Computed values

compound & space group & method & result \\
\hline
LaNiCuAl & R3m, rhombohedral & DFT-r2SCAN & elastic constant C11 160 GPa; elastic constant C12 59.7 GPa; elastic constant C13 52.5 GPa; elastic constant C33 110 GPa; elastic constant C44 22.1 GPa; elastic constant C14 -7.6 GPa \\
CuNbO₃ & P2₁/c, monoclinic & DFT-r2SCAN & elastic constant C11 252 GPa; elastic constant C12 171 GPa; elastic constant C13 150 GPa; elastic constant C22 285 GPa; elastic constant C23 146 GPa; elastic constant C33 226 GPa \\